Calculated properties

Task: estimate the r2SCAN result for YbPdSn2 [Cmcm].
Answer: vF 5.21 10⁵ m/s

Q: What does r2SCAN give for PrNiIn4 [Cmcm]?
A: The vF is 6.23 10⁵ m/s.

Q: What does r2SCAN give for CaY4Ga3 [I4/mcm]?
A: The vF is 1.98 10⁵ m/s.

Task: estimate the r2SCAN result for ThSc3Ru4 [R-3m].
Answer: vF 5.03 10⁵ m/s

Q: What does r2SCAN give for hexagonal Laves phase PrOs2?
A: The vF is 3.24 10⁵ m/s.

Task: estimate the r2SCAN result for Ti2Ni2In [P4/mbm].
Answer: vF 3.55 10⁵ m/s

Task: estimate the r2SCAN result for Ti7Pd9Sb9 [P-4n2].
Answer: vF 1.28 10⁵ m/s

Q: What does r2SCAN give for ThOs2 [P63/mmc]?
A: The vF is 1.87 10⁵ m/s.